{"compound": "Pt2Ni2GeSi3", "space_group": "P4mm, tetragonal", "system": "+1% biaxial strain in the (001) plane", "method": "DFT-PBE", "ε_zz (z normal to the (001) plane) [%]": -0.693}
{"compound": "CrPdOSe", "space_group": "Pm, monoclinic", "method": "DFT-PBEsol", "total magnetic moment per atom [Bohr magnetons per atom]": 0.00}
{"compound": "HfTa3C4", "space_group": "Pm-3m, cubic", "system": "at 2.5 GPa", "method": "DFT-PBE", "volume per atom [Å3/atom]": 11.4}
{"compound": "MgAg2In", "space_group": "Fm-3m, cubic", "system": "-3% uniaxial strain along [111]", "method": "DFT-PBEsol", "remark": "doubtful: the k-mesh, or the interpolation on it, may be too coarse", "density of states within about 0.2 eV of the Fermi energy [states/eV per atom]": 0.203, "mean Fermi velocity ⟨v_F⟩ [10⁵ m/s]": 13.95}
{"compound": "CuAlW2O8", "space_group": "P2, monoclinic", "method": "DFT (LDA)", "volume per atom [Å3/atom]": 10.1}
{"compound": "La2In", "space_group": "P63/mmc", "system": "+1% biaxial strain in the (0001) plane", "method": "MACE-MPA-0 (machine-learned potential)", "energy difference ΔE with respect to the unstrained lattice [meV atom⁻¹]": 1.676, "average in-plane stress (σ_xx + σ_yy)/2 (tensile > 0) [GPa]": 0.816}
{"compound": "Ti4GaC2Bi", "space_group": "P-6m2, hexagonal", "system": "+0.75% uniaxial strain along [0001]", "method": "DFT-PBE", "strain averaged over the two transverse directions [%]": -0.120}
{"compound": "B4Si", "space_group": "R-3m, rhombohedral", "method": "DFT-PBEsol", "E_form [eV/atom]": 0.24, "expt.": "formation enthalpy = -86.56 kJ/mol (298 K)"}